First-principles data

* Mg3Pb3Se5Te (P3m1, no. 156): DFT (PBEsol) m_e* 0.56 m_0
* CuLiSb2Sr2 (P-6m2, no. 187): vdW-DF-C09 m_e* 0.30 m_0
* AlCuMg2S4 (I-42m, no. 121): r2SCAN+D3(BJ)-ATM m_e* 0.31 m_0
* LiAgSO4 (I-4): DFT (PBEsol) m_e* 0.62 m_0
* CuNb2O6 (P-1): r2SCAN meta-GGA (remark: not the ground state; doubtful) m_e* 2.29 m_0
* Mg3Se3TeZn (Cm, no. 8): r2SCAN meta-GGA m_e* 0.21 m_0
* Ba2MgSeO6 (Fm-3m): r2SCAN meta-GGA m_e* 0.33 m_0
* AlAsGa3P2Sb (Pmm2, no. 25): MN15-L (remark: doubtful) m_e* 0.29 m_0
* Hg2Zn2Se3S (C2): r2SCAN meta-GGA m_e* 0.06 m_0
* BeCd3Se3Te (R3m, no. 160): r2SCAN meta-GGA m_e* 0.14 m_0
* MgAg2SnS4 (P-42m): r2SCAN meta-GGA m_e* 0.20 m_0
* AlCuI4 (I-4, no. 82): LDA+U m_e* 0.35 m_0